Formula & Space group & System & Functional & Remark & Result & experiment \\
\hline
trigonal ZnSiN₂ & #156 & - & MACE-MPA-0 (machine-learned potential) & - & bulk modulus B0 165 GPa & - \\
fluorite-type LaH2 & Fm-3m & - & DFT-r2SCAN & - & formation energy -0.7 eV atom⁻¹ & formation enthalpy = -49.6 kcal/mol (dissociation pressure) \\
ScGa2AlO6 & Cm & - & DFT-PBEsol & without LO-TO splitting & maximum zone-center phonon frequency (no LO-TO splitting) 742 cm-1 & - \\
orthorhombic ordered Ge₀.₂₅Si₀.₇₅O₂ & #71 & - & DFT-PBE & - & unit cell dimension a 5.515 Å; cell length b 6.071 Å; c 6.119 Å; ρ 4.617 g/cm^3; average nearest-neighbor distance 1.795 Å; shortest Si–neighbor distance in the first coordination shell 1.779 Å & - \\
monoclinic TiSi₃O₈ & #5 & - & DFT-PBEsol & - & mean distance d_avg of the 4 nearest atoms from the Ti site 1.799 Å & - \\
monteponite (CdO) & - & - & PET-OMat-S (machine-learned potential) & - & bulk modulus B0 123 GPa & bulk modulus = 140 GPa \\
B6N5Sb & P-62m & - & rev-vdW-DF2 & - & ρ 3.249 g/cm^3; average nearest-neighbor distance 1.543 Å; unit cell dimension a 4.739 Å; mean distance d_avg of the 3 nearest atoms from the Sb site 1.958 Å & - \\
CdHgSSe & R3m & -1% biaxial strain in the (0001) plane & Stillinger-Weber (force field) & without LO-TO splitting & maximum zone-center phonon frequency (no LO-TO splitting) 348 cm-1 & - \\
monoclinic ordered Si₀.₅Sn₀.₅ & #8 & - & LAK & doubtful: it includes the strain energy of another functional's geometry & formation energy 0.2 eV atom⁻¹ & - \\
Ru & Fm-3m & - & GFN1-xTB (tight binding) & - & bulk modulus B0 214 GPa & Ru (P63/mmc): bulk modulus = 320.8 GPa (298 K, isothermal) \\
Sc₂Se₂Te & - & 2D form, biaxially strained in plane by +3.6% & PBE+SOC & - & IP 5.6 eV & - \\
monoclinic TiSiP₂I₂ & #6 & P = 0.5 GPa & vdW-DF2 & - & N(E) within ~0.2 eV of EF 0.288 states/eV per atom & - \\